DFT results

When tetragonal Ga2KCsS4 (I422, #97) is calculated with GGA-PBEsol, the electron effective mass m* is 0.44 m0.